[r2SCAN+U] potassium gadolinium uranium oxide K₂GdUO₆ (space group Fm3̄m): ΔH_f = -2.85 eV atom⁻¹
[r²SCAN] CoGeN2 (space group Pna21): ΔH_f = -0.08 eV atom⁻¹
[vdW-DF-cx] potassium calcium bismuth iodide KCaBiI₆ (space group R3): ΔH_f = -1.00 eV atom⁻¹
[r²SCAN] barium nickel sulfide BaNi₂S₃ (space group Cmcm): ΔH_f = -1.06 eV atom⁻¹
[r²SCAN] ThNiSn intermetallic (space group P6₃mc): ΔH_f = -0.63 eV atom⁻¹
[r²SCAN] CsLi₂BS₃ (space group Pmmn): ΔH_f = -1.19 eV atom⁻¹
[GGA-PBE] DyMg7 (space group P4/mmm), no spin: ΔH_f = -0.03 eV atom⁻¹
[r2SCAN+D4] ZrIBr (space group R3m): ΔH_f = -1.24 eV atom⁻¹
[r²SCAN] ThZr₂SbO₄ (space group P4/mmm): ΔH_f = -3.08 eV atom⁻¹
[r²SCAN] Si2As2Te (space group Cc): ΔH_f = -0.03 eV atom⁻¹
[GGA-PBE] rubidium chromium chloride RbCr₂Cl₅ (space group P4/mmm): ΔH_f = -1.26 eV atom⁻¹
[HSE] zinc beryllium nitride ZnBe₂N₂ (space group R3̄m): ΔH_f = -0.61 eV atom⁻¹
[DFT-LDA] lanthanum cobalt arsenide LaCo₂As₂ (space group I4/mmm): ΔH_f = -0.82 eV atom⁻¹
[r2SCAN+U] yttrium nickel cobalt oxide Y₂NiCoO₆ (space group P2₁/c): ΔH_f = -2.56 eV atom⁻¹
[optB86b-vdW] barium yttrium silver telluride BaYAgTe₃ (space group Cmcm): ΔH_f = -1.30 eV atom⁻¹
[GGA-PBE] NaNbO2 (space group P63/mmc): ΔH_f = -2.22 eV atom⁻¹
[r²SCAN] lithium molybdenum oxide Li₆Mo₂O₉ (space group R3̄m): ΔH_f = -2.21 eV atom⁻¹
[GGA-PBE] zirconium tungsten boride ZrWB₂ (space group Amm2): ΔH_f = -0.63 eV atom⁻¹
[r2SCAN+rVV10] UAsN (space group I4/mmm): ΔH_f = -1.32 eV atom⁻¹
[r2SCAN+U+rVV10] iron tungsten rhenium chloride FeW₂ReCl₁₂ (space group P3̄1m): ΔH_f = -0.97 eV atom⁻¹
[GGA-PBE] potassium copper chromium selenide KCuCrSe₃ (space group Cmcm): ΔH_f = -0.60 eV atom⁻¹
[GGA-PBE] lutetium tungsten oxide Lu₆WO₁₂ (space group R3̄): ΔH_f = -3.28 eV atom⁻¹
[HSE] CaWO4 (space group I-42m): ΔH_f = -2.54 eV atom⁻¹; vs measured: CaWO4 (scheelite, I41/a): formation enthalpy = -1684 kJ/mol (298 K)
[r2SCAN+U+rVV10] WBI₂Cl₄ (space group Pmma): ΔH_f = -0.78 eV atom⁻¹